adsorbate-free β-Ga2O3(010), surface Ga atom (bonded to 4 O; 0.1 Å below the adsorbate-free surface's top heavy atom; one of 2 alike) beside reacted B2H6 (split into B2H5 (on O) and H (on Ga)), 0.73 nm⁻² coverage; r2SCAN+rVV10 (remark: the surface is metastable, as it has a lower form; other products may be lower); distance from Ga to its nearest bonded O neighbour: 1.79 Å; longest Ga-O bond distance: 2.01 Å